Computed values

[r²SCAN-L] Ru2IrAg (space group Pmmm): calculated energy band gap = 0.0 eV
[r²SCAN+D3(BJ)] Al2STe2 (space group Imm2), cell parameters taken from Ga2STe2: calculated energy band gap = 2.8 eV